H5PtRb3 (P4/mbm, tetragonal) / r²SCAN / 11 component of the elastic stiffness tensor in Voigt notation 25.1 GPa / 12 component of the elastic stiffness tensor in Voigt notation 11.1 GPa / 13 component of the elastic stiffness tensor in Voigt notation 11.3 GPa / 33 component of the elastic stiffness tensor in Voigt notation 36.0 GPa / 44 component of the elastic stiffness tensor in Voigt notation 6.6 GPa / 66 component of the elastic stiffness tensor in Voigt notation 13.2 GPa
CrO8VW2 (Cmmm, orthorhombic) / r²SCAN+U / ⟨q_Bader⟩(Cr) 1.94 e / ⟨q_Bader⟩(V) 2.02 e / ⟨q_Bader⟩(W) 2.90 e / ⟨q_Bader⟩(O) -1.22 e
Ag6AsS6Sb (R3, rhombohedral) / r²SCAN / magnitude of the As quadrupole coupling constant 130 MHz / highest nuclear quadrupole resonance frequency of arsenic 64.8 MHz
Br2FMnTl (P4/mmm, tetragonal) / r²SCAN+U+rVV10 / conduction-band effective mass 0.26 m_e